Simulation summary

With PBEsol, we obtain for PtGa [P213] (r2SCAN structure) a resistivity–mean free path product, constant-λ approximation of 26.0 ×10⁻¹⁶ Ω m².
Calculations on Zr2Zn [I4/mmm] (crystal structure from r2SCAN) with r2SCAN (remark: the lattice has imaginary phonons at 295 K in one or more functionals) yield a ρλ along the a axis at constant λ of 10.4 ×10⁻¹⁶ Ω m², a ρ₀λ product along c (constant mean free path approximation) of 16.3 ×10⁻¹⁶ Ω m² and a resistivity-mean free path product ρλ in the constant-λ approximation (from the orientationally averaged conductivity) of 11.8 ×10⁻¹⁶ Ω m².
Calculations on L12 PdCu3 (crystal structure from r2SCAN) with r2SCAN+SOC yield a resistivity–mean free path product, constant-λ approximation of 8.30 ×10⁻¹⁶ Ω m².
Calculations on Lu2Ni2In [P4/mbm] (crystal structure from r2SCAN) with r2SCAN yield a ρλ along the a axis at constant λ of 17.8 ×10⁻¹⁶ Ω m², a ρ₀λ product along c (constant mean free path approximation) of 12.5 ×10⁻¹⁶ Ω m² and a resistivity-mean free path product ρλ in the constant-λ approximation (from the orientationally averaged conductivity) of 15.6 ×10⁻¹⁶ Ω m².